Task: estimate the r²SCAN result for Zr6CuN4 [Cmcm].
Answer: shortest Zr–N bond length 2.22 Å and shortest Cu–Zr bond length 2.64 Å

Q: What does r2SCAN+rVV10 give for potassium hexachlorotantalate(IV) [I4/mmm]?
A: The shortest Ta–Cl bond length is 2.36 Å and the shortest K–Cl bond length is 3.43 Å.

Q: What does r2SCAN+rVV10 give for HgCe3K3Se8 [C2/m]?
A: The shortest Hg–Se bond length is 2.58 Å, the shortest Ce–Se bond length is 2.83 Å and the shortest K–Se bond length is 3.23 Å.

Task: estimate the r²SCAN result for Zn3CoSc2 [R-3m].
Answer: first-neighbor distance r(Zn–Zn) 2.53 Å, shortest Co–Zn bond length 2.58 Å and shortest Sc–Co bond length 2.97 Å